## CsAsF6 in R-3
HSE06 hybrid DFT results
computed E_gap: 8.4 eV

## Mg₂Ni₂H₅ in P4/mmm, (001)-oriented surface, spin-unpolarized
DFT (PBEsol) results
work function φ: 3.5 eV